| compound | space group | functional | Voigt–Reuss–Hill shear modulus [GPa] | Hill-averaged Young's modulus [GPa] | second-order elastic constant C11 [GPa] | second-order elastic constant C12 [GPa] | second-order elastic constant C13 [GPa] | second-order elastic constant C33 [GPa] |
|---|---|---|---|---|---|---|---|---|
| MnRu2PtNi4 | P4/mmm | MACE-MPA-0 (machine-learned potential) | 98.57 | 257.6 | 302.7 | 177.1 | 180.2 | 316.4 |